First-principles data

orthorhombic ordered PtSe0.5S0.5 (space group #69)
functional: LDA
remark: doubtful: the cell and its end members may not have kept one structure
energy of mixing from PtS and PtSe in the P42/mmc structure: 23.81 meV/atom